[LDA] CoCu (R-3m), at 10 GPa: density of states N(E) averaged over approximately EF ± 0.2 eV = 1.007 states/eV per atom, average band velocity magnitude at EF = 3.409 10⁵ m/s, spin polarisation near the Fermi level = -65.39 %, largest local spin magnetic moment μ_spin = 1.546 μ_B
[PBEsol+DMFT] FePt2Ga (I4/mmm), -1% uniaxial strain along [001]: computed band gap Eg = 0.00 eV